Calculated properties

[Zr(C$_{2}$O$_{4}$)$_{2}$(OH)(H$_{2}$O)$_{3}$]− in water, dodecahedral, singlet, ligand bound by 4 carboxyl O; ligand, in any protonation state: oxalate by B3LYP-D4/C-PCM with 12 explicit outer waters → average Zr–O bond distance for coordinated carboxy groups 2.209 Å, d$_{avg}$(Zr–OH) 2.088 Å, mean zirconium–oxygen distance for inner-sphere water ligands 2.299 Å, number of H-bonds donated by the solute to the outer waters 4, number of HOH···solute hydrogen bonds from the outer waters 7